Simulation summary

With DFT (PBEsol), we obtain for a (110) film of Zr2NbIn (about 12 Å thick) a work function of 4.28 eV.
Calculations on VMnFeCo (110) in F-43m (6.0 Å film) with DFT (PBEsol) (remark: doubtful) yield a work function of 4.84 eV.
Calculations on CaRu<sub>2</sub>GeAs (100) in I4mm (6.3 Å film) with r2SCAN+rVV10 yield a work function of 4.31 eV.
Calculations on YZnRhGe<sub>2</sub> (100) in I-4m2 (8.0 Å film) with DFT (r2SCAN) yield a work function of 3.74 eV.
With hybrid DFT (HSE06), we obtain for Ni<sub>7</sub>GaP<sub>2</sub> (100) in I4/mmm (3.6 Å film) a work function of 4.87 eV.
Calculations on a sheet of LaGeI in P-3m1 (1 layer) with HSEsol+SOC (remark: doubtful) yield a work function of 4.21 eV.
Calculations on Mn<sub>2</sub>ZnC (11-20) in R-3m (8.4 Å film) with DFT (r2SCAN) (remark: doubtful) yield a work function of 4.16 eV.
Calculations on iridium(III) sulfide (010) in Pbcn (6.0 Å film) with mBEEF (remark: doubtful) yield a work function of 5.57 eV.
With DFT (r2SCAN), we obtain for the (110) surface of Hf2AgCu in P4mm (9.4 Å film) a work function of 4.28 eV.
Calculations on orthorhombic palladium monosilicide (110) (4.4 Å film) with DFT (PBEsol) yield a work function of 4.83 eV.
With DFT (PBEsol), we obtain for the (110) surface of SrHfPd2 in P4/mmm (4.8 Å film) a work function of 2.96 eV.
With mBEEF, we obtain for a (10-10) slab of La<sub>2</sub>Pd<sub>6</sub>Al (about 10 Å thick (on the ordered crystal's own axes), with Lu for the outermost La) a work function of 3.75 eV.